Calculated properties

Compound & Symmetry & Theory & Energy of mixing from Li2O and Ag2O in the Fm-3m structure [meV/atom] \\
\hline
LiAgO (lithium silver oxide) & F-43m, no. 216 & DFT (PBEsol) & 168.3 \\